DFT results

1. indium adatom on free-standing single-layer phosphorene: HSE06 hybrid DFT (remark: such sites, shapes and spins missed their lab check) In atom height h relative to the outer atomic plane of the sheet at charge 0 2.15 Å, Bader net charge on indium in charge state 0 0.61 e, net magnetic moment from spin at q = -1 0.0 Bohr magnetons, minimum In–P distance for defect charge -1 2.80 Å, In atom height h relative to the outer atomic plane of the sheet at charge -1 2.06 Å, Bader net charge on indium in charge state -1 0.48 e